When vanadium(II) oxide in #63 is calculated with DFT-r2SCAN, the formation energy from the elements is -2.22 eV/atom. When VO (face-centred cubic, Fm-3m) is measured, the formation enthalpy is -2.238 eV/atom (298 K).